First-principles data

At the r2SCAN+rVV10 level, the etch step (*Si)SiCl3 + *Ge-Cl → *Si-*Ge + SiCl4(g) (SiCl4 leaving, with a neighbour's Cl; once the site has reacted with 2 Cl2) on Cl-terminated Si0.5Ge0.5(100)-(2×1) surface with one Cl per dimer atom (1.22 nm² cell) (remark: includes the strain of a crowded layer; one random arrangement of the alloy) shows a Si-Cl distance at the transition state (a bond that the reaction forms) of 2.28 Å, a Ge-Cl distance at the transition state (a bond that the reaction breaks) of 2.38 Å, a Si-Si distance at the transition state (a bond that the reaction breaks) of 3.32 Å and a lower bound on the transition state's imaginary frequency of 101 cm-1.
At the r2SCAN+rVV10 level, the etch step (*Ge)2(*GeCl)SiCl + HCl(g) → (*Ge)2SiCl2 + *GeHCl (HCl breaking the Si-Ge dimer bond; Ge in place of three of the site's Si neighbours) on Si(100)-(2×1) passivated with one Cl per dimer atom (two per dimer) (1.18 nm² cell) shows a Si-Cl distance at the transition state (a bond that the reaction forms) of 3.07 Å, a Ge-H distance at the transition state (a bond that the reaction forms) of 1.83 Å, a Cl-H distance at the transition state (a bond that the reaction breaks) of 1.84 Å, a Si-Ge distance at the transition state (a bond that the reaction breaks) of 2.99 Å and a lower bound on the transition state's imaginary frequency of 677 cm-1.
According to r2SCAN+rVV10, the etch step (*N)2(*NH)SiH + HCl(g) → (*N)2(*NH)SiCl + H2(g) (HCl replacing H) on (0001) face of beta-Si3N4 carrying 6.0 NH2 and 6.0 NH groups per square nanometer (1.50 nm² cell) has a Si-Cl distance at the transition state (a bond that the reaction forms) of 2.71 Å, a H-H distance at the transition state (a bond that the reaction forms) of 0.81 Å, a Cl-H distance at the transition state (a bond that the reaction breaks) of 1.99 Å, a Si-H distance at the transition state (a bond that the reaction breaks) of 1.83 Å and a lower bound on the transition state's imaginary frequency of 298 cm-1.
According to r2SCAN+rVV10, the etch step (*CH2)(*O)2SiF + HCl(g) → (*CH2)(*O)SiClF + *OH (HCl breaking the Si-O back bond; CH2 in place of one of the site's O neighbours) on single-silanol-terminated (101) surface of α-cristobalite SiO2 with a hydroxyl density of 4.9 nm⁻² (1.63 nm² cell) has a Si-Cl distance at the transition state (a bond that the reaction forms) of 2.43 Å, a O-H distance at the transition state (a bond that the reaction forms) of 0.98 Å, a Cl-H distance at the transition state (a bond that the reaction breaks) of 2.12 Å and a Si-O distance at the transition state (a bond that the reaction breaks) of 1.86 Å.